Simulation summary

crystal, space group, case, functional, result
PdAuNiSn2, P3m1, -, BLYP, electronic density of states near the Fermi level (within about 0.2 eV) 0.384 states/eV per atom
WCuNi2, I-4m2, on the lattice of WPtNi2, hybrid DFT (HSE06), electronic density of states near the Fermi level (within about 0.2 eV) 0.508 states/eV per atom; electron spin polarization in an energy window around E_F -39.43 %; highest spin moment of any atom 0.205 μ_B